Q: What does HSEsol give for BeB2S4 [No. 7]?
A: The V/N is 13.8 Å^3/atom.

Task: estimate the r²SCAN+U result for NaMnZr2F11 [C2/m].
Answer: D_calc 3.53 g/cm^3 and E_hull (compound itself excluded from the hull) 1 meV per atom